Simulation summary

crystal & case & method & remark & result \\
\hline
Ru(dmbd)(CO)3* → Ru(CH3C(CH2)C(CH2)CH2)(CO)3* + H* on Ru(10-15) at 5.9 NH per nm² precoverage & 1.69 nm² cell, dmbd: 2,3-dimethylbutadiene & r2SCAN+rVV10//rev-vdW-DF2 & the same calculation in rev-vdW-DF2 missed its lab check on clean surfaces' barriers; the barrier may be far too high, as the path may not begin at the reactant's lowest pose; the layer rearranges into a higher form than its reference, and a lower one may exist; the search may have missed a lower arrangement of the layer; the clean surface was searched harder than the layer; further bonds break past the saddle & transition-state energy relative to that on the clean surface, both referenced to the gas phase 1.96 eV \\
amorphous InGaZnO4 quenched at 3 K/ps & Ga atom (neighbours O at 1.82, 1.84, 1.88 and 1.89 Å; nearest metal Zn at 3.11 Å; 2.24 Å from the defect) at interstitial H (charge +1; as a hydroxyl; nearest metals Ga at 2.2 Å, Zn at 2.4 Å, Zn at 2.4 Å, Zn at 2.5 Å and In at 2.7 Å) & HSE06 on r2SCAN geometries & such values missed their lab check; a learned potential made the glass & ⁷¹Ga quadrupolar coupling constant C_Q 17.0 MHz; EFG tensor asymmetry 0.40 \\